First-principles data

monocalcium aluminate [P2<sub>1</sub>/m, No. 11], beryllium at the aluminum position (Be<sub>Al</sub>) (site 2 of 2), 1-in-8 replacement | r²SCAN | cell parameter a 5.536 Å | unit-cell parameter b 3.736 Å | lattice parameter c 7.081 Å | average nearest-neighbor distance at the 6-coordinate dopant site 1.908 Å | change in cell volume per atom -1.046 %
SrRh2B2 [Fddd], (010) surface, 9.3 Å film | PBEsol | E<sub>vac</sub> − E<sub>F</sub> 3.92 eV
Al<sub>2</sub>Cu<sub>2</sub>Ca(100) [I4/mmm, No. 139], slab thickness = 8.3 Å | MS-B86bl (remark: doubtful: it includes the strain energy of another functional's geometry) | surface energy σ 1.05 J/m^2
In<sub>2</sub>Mg(10-10) [P-62m, No. 189], slab thickness = 4.8 Å | r²SCAN | surface energy σ 0.53 J/m^2
gadolinium pyrogermanate [C2/m, No. 12] | DD-RSH-CAM | computed width of the largest electronic gap close to E<sub>F</sub> 7.338 eV | computed energy of the lowest unoccupied state relative to the highest occupied state 7.338 eV | largest single-site spin moment (m<sub>max</sub>) 6.980 μ_B
Co<sub>4</sub>Fe(110) [I4/m, No. 87], slab thickness = 13.2 Å | HSE06 (remark: doubtful: it includes the strain energy of another functional's geometry) | surface energy σ 2.37 J/m^2
Ga<sub>7</sub>Te<sub>10</sub> [R32, No. 155], iodine at the tellurium position (I<sub>Te</sub>) (site 1 of 5), 1-in-20 replacement | PBEsol | energy of substitution 0.43 eV
Sr2RuPt3Ge4 [P-4m2], Ni substituting for Pt (4-fold site), 1 in 9 | SOGGA11 | mean density of states in a window of roughly ±0.4 eV centred on E<sub>F</sub> 0.460 states/eV per atom
Ga<sub>4</sub>NiCo<sub>2</sub>Ir(10-10) [R-3m, No. 166], slab thickness = 5.9 Å | r²SCAN+rVV10 | E<sub>vac</sub> − E<sub>F</sub> 4.72 eV
NiFeCaSi<sub>2</sub> [I-4m2, No. 119] | HSE06 | mean density of states in a window of roughly ±0.4 eV centred on E<sub>F</sub> 0.263 states/eV per atom
TiRbSe<sub>2</sub> [C2/c, No. 15] | LDA (remark: doubtful: it includes the strain energy of another functional's geometry) | E<sub>f</sub> -1.15 eV/atom
AlGaN<sub>2</sub> [Cm, No. 8] | r²SCAN | cell parameter a 11.55 Å | unit-cell parameter b 3.146 Å | lattice parameter c 7.457 Å